Calculated properties

According to r²SCAN, Ca₂InZn [P4/mmm] has an average net Bader charge per Ca atom of 1.30 e, an average net Bader charge per Zn atom of -1.27 e and an average net Bader charge per In atom of -1.33 e.
At the r²SCAN level, GeMg₂ [P4/nmm] shows an average net Bader charge per Mg atom of 1.52 e and an average net Bader charge per Ge atom of -3.05 e.
At the r²SCAN+rVV10 level, BiRb₃S₆Tm₂ [C2/m] shows an average net Bader charge per Rb atom of 0.80 e, an average net Bader charge per Tm atom of 1.99 e, an average net Bader charge per Bi atom of 1.39 e and an average net Bader charge per S atom of -1.29 e.
At the r²SCAN level, FeNiSb₄ [P2/m] shows an average net Bader charge per Fe atom of 0.02 e, an average net Bader charge per Ni atom of -0.25 e and an average net Bader charge per Sb atom of 0.06 e.